Simulation summary

r²SCAN+D4 gives Cl substituting for S (site 1 of 2) in MgCu2SiS3Se (Cm) (1 in 15) (remark: doubtful: it includes the strain energy of another functional's geometry) an energy of substitution of 1.31 eV. PET-OMat-S (machine-learned potential) gives GaCuIrV(110) (F$\bar{4}$3m) (6.3 Å film) a surface energy γ of 1.58 J/m2. HSE12 predicts that the (110) surface of V2WFe (Fm-3m) (8.3 Å film) (remark: doubtful: it includes the strain energy of another functional's geometry) has a surface energy γ of 3.57 J/m2. WC predicts that Al$_{2}$In$_{3}$N$_{2}$P$_{3}$(010) (Imm2) (7.7 Å film) has a theoretical E$_{g}$ of 0.44 eV.